Computed values

According to DFT-PBEsol, a U2Pd2In(100) slab [No. 127] (slab thickness = 3.7 Å) has a specific surface energy of 1.58 J m-2. According to HISS, Si_Al in V6MoAl [No. 38] (1/4 substitution) has a density of states within about 0.4 eV of the Fermi energy of 0.671 states/eV per atom.